{"formula": "N on O's site in amorphous Ga-Zn oxide (Ga:Zn = 1:1)", "case": "at an O site originally bonded to Ga at 1.85 Å, Ga at 1.89 Å, Zn at 2.12 Å, Zn at 2.25 Å", "xc": "DD-PBE0", "remark": "a learned potential made the glass; not checked against measurements, and a related check on crystals missed; one site in one model", "trap depth Ec − Et (+/-) [eV]": 2.13, "trap level Et − Ev (+/-) [eV]": 1.97}
{"formula": "a-InGaO (In:Ga = 1:2)", "case": "O atom (bonded to 1 In and 2 Ga; 1.95 Å from the defect) at interstitial H (charge -1; as a hydroxyl; nearest metals Ga at 2.5 Å, In at 2.7 Å, Ga at 2.8 Å, Ga at 3.0 Å and In at 3.1 Å)", "xc": "HSE06 on r2SCAN geometries", "remark": "such values missed their lab check; a learned potential made the glass; metals trap two of the electrons, and in HSE06 such forms are almost never as stable as charge +1", "¹⁷O quadrupolar coupling constant C_Q [MHz]": 5.02}